Computed values

HSE06 hybrid DFT run on ZnGaInO4 (space group P2/m, monoclinic), (v_{O}–Al_{Ga}) defect complex, with its cations ordered, on the O site with 1 Ga + 3 In neighbours at a mean 2.15 Å, net spin 1 μB at charge +1 and 0 μB at charge 0, in a metastable form at charge 0 (remark: one charge is never the lowest (negative U); the pair isn't bound at some charges) finished: (+/0) thermodynamic transition level above the valence band edge = 2.84 eV, (+/0) thermodynamic transition level below the conduction band edge = 0.18 eV
r2SCAN+rVV10 run on C2H6 adsorbate on a bare silicon (100) substrate, p(2×2) buckled-dimer surface, coverage 0.85 per nm², intact (remark: this method missed its lab check) finished: E_ad (negative values indicate attraction to the surface) = -0.27 eV
r2SCAN+rVV10 run on vacuum-separated HfO2 (001) slab containing 8 cation planes and constructed from the tetragonal structure (space group P42/nmc), indexed on a 3.6 × 3.6 × 5.2 Å cell, with 2 H2O taken up on each face per 25 Å² cell (remark: not checked against measurements; it may have no barrier to the lower form; only metastable) finished: relative energy ΔE taking the bulk m-phase (P21/c) and isolated H2O at 0 K as zero = 166.4 meV per cation, ΔE above the lowest-energy configuration found for the same film = 146 meV per cation
PBEsol ΔSCF on r2SCAN+rVV10 geometries run on α-cristobalite SiO2(101) surface with 4.9 NH2 groups per nm², Si atom (in C3H9Si; bonded to 3 C, and to N of the surface) of the adsorbed product of the step N-H* + SiMe3(NMe2) → N-SiMe3* + HNMe2, coverage 0.61 per nm² (remark: its lab check passed, but had no case like this; one of several forms of this termination; the surface is metastable, as it has a lower form; the product may have lower forms) finished: Si 2p3/2 core-electron binding energy (CEBE) from the adsorbate-free substrate's vacuum level on a scale anchored to one measured line = 104.94 eV, Si 2p3/2 core-level shift with respect to the substrate line = -1.86 eV
r2SCAN on r2SCAN+rVV10 geometries run on uncovered (110) face of molybdenum, surface Mo atom (bonded to H and 10 Mo, and to 2 C of the adsorbate; 0.1 Å above the adsorbate-free surface's top heavy atom) beside reacted GaEt3 (split into C4H10Ga (on Mo) and C2H5 (on Mo)), coverage 0.89 per nm² (remark: other products may be lower) finished: initial-state Bader charge of Mo (no core hole) = 0.26 e, Bader charge on Mo in the core-hole state, including the charge of the hole = -0.19 e
harmonic transition-state theory on RPBE//rev-vdW-DF2 run on CHCHCHCHCHO* → CHCHCCHCHO* + H* on Ru(0001) finished: log₁₀ of the forward rate constant k_f (s⁻¹) at 200 °C = 10.8, log₁₀ of the forward rate constant k_f (s⁻¹) at 300 °C = 11.2, log₁₀ of the forward rate constant k_f (s⁻¹) at 400 °C = 11.5, lg(k_rev/s⁻¹) at 300 °C, site-normalised, unit coverages = 7.8
optB88-vdW//rev-vdW-DF2 run on SiBr3I(a) → SiBr2I(a) + Br(a) on the Si-terminated (10-12) face of NbSi2 (remark: not checked against measurements) finished: reaction energy for separately adsorbed reactants and products = -1.48 eV
r2SCAN on r2SCAN+rVV10 geometries run on clean (010) face of orthorhombic NiSi (Pnma, shortest axis b), Ru atom (bonded to 4 O, and to Ni of the surface) of intact adsorbed RuO4, coverage 0.89 per nm² (remark: the thin slab distorts; the surface is metastable, as it has a lower form; partly dissociated, with a bond stretched by over 18%; at best metastable, as a reacted form is lower) finished: initial-state Bader charge of Ru (no core hole) = 1.24 e, Bader charge on Ru in the core-hole state, including the charge of the hole = 0.84 e, local spin moment m_s(Ru) in the ground state = -0.77 μ_B, m_spin at the Ru site (core hole present) = 0.00 μ_B, ΔN_Bader of the adsorbate (core-hole state minus ground state, overestimates charge transfer) = 1.16